- RuPt5 in Cmmm: DFT (PBEsol) density of states within about 0.2 eV of the Fermi energy 1.537 states/eV per atom
- Ni4Pd3Co in I4/mmm: DFT (PBEsol) density of states within about 0.2 eV of the Fermi energy 1.375 states/eV per atom, spin polarisation in the vicinity of the Fermi level -73.86 %, maximum local spin moment 1.903 Bohr magnetons, E_MCA (positive: easy axis, negative: easy plane) 0.013 meV per atom, magnetocrystalline anisotropy energy density (positive for an easy axis) 0.174 MJ/m³, orbital moment m_orb of the most strongly magnetic element 0.099 Bohr magnetons
- NiZr3 in Pm-3n: OFR2 density of states within about 0.2 eV of the Fermi energy 1.272 states/eV per atom
- D022 NbPd3 in I4/mmm, at 4 GPa: DFT (PBEsol) density of states within about 0.2 eV of the Fermi energy 0.458 states/eV per atom, mean magnitude of the group velocity on the Fermi surface 4.639 10⁵ m/s
- Ni3Ru in Pm-3m: WC density of states within about 0.2 eV of the Fermi energy 1.779 states/eV per atom, G_VRH 102.7 GPa, Hill-averaged Young's modulus 271.6 GPa, elastic stiffness constant C11 337.1 GPa, elastic stiffness constant C12 214.4 GPa, elastic stiffness constant C44 145.0 GPa
- Zn6Au2Mg in C2/m: r2SCAN+SOC density of states within about 0.2 eV of the Fermi energy 0.259 states/eV per atom
- Ni2TaZrSi4 in P4mm: PBEsol+SOC density of states within about 0.2 eV of the Fermi energy 0.675 states/eV per atom, maximum local spin moment 0.147 Bohr magnetons, maximum on-site orbital magnetic moment (absolute value) 0.015 Bohr magnetons
- Ti2CrRuN4 in P3m1, on the lattice of Mo2CrRuN4: DFT (PBEsol) density of states within about 0.2 eV of the Fermi energy 0.675 states/eV per atom